## MgTaPt6 [P4/mmm]
DFT-r2SCAN results
remark: without LO-TO splitting
highest phonon wavenumber at q = 0 (without LO–TO splitting): 276 cm^-1